Simulation summary

Calculations on an Au-on-Si substitution (Au$_{\mathrm{Si}}$) in Mo1 Si2 (I4/mmm) with r2SCAN (remark: not checked against measurements; may not be converged with the cell's size) yield a heat of solution of gold (references: bulk Au and bulk Si) of 2.88 eV.